Calculations on ordered Sn₀.₅Ge₀.₅PbSe₄ in #10 with MS0 (remark: doubtful: it includes the strain energy of another functional's geometry) yield an excess enthalpy over a mechanical mixture of P2/m Sn₃GeSe₈ and P2/m Pb₃GeSe₈ of -16.97 meV/atom.